According to r2SCAN+rVV10, RuO4 adsorbed at aminated monoclinic HfO2(001) (bridging NH2: 3.8 nm⁻², bridging OH: 3.8 nm⁻²) (adsorbed as the whole molecule, 0.95 per square nanometre) (remark: the surface is metastable, as it has a lower form) has a min. d(O–Hf), adsorbate O to surface Hf of 2.38 Å, a shortest hydrogen bond donated by surface N-H groups, H···O distance of 2.12 Å and a largest change in Ru-O bond length on adsorption of 0.025 Å.